According to r²SCAN+rVV10, BaTeF (C2/m) has a modulus of rigidity of 20.4 GPa, a Young's modulus E of 52.3 GPa, a transverse contraction ratio of 0.28, a ρ of 5.70 g cm⁻³, a bulk modulus of 38.1 GPa and a Ranganathan–Ostoja-Starzewski anisotropy index of 0.99.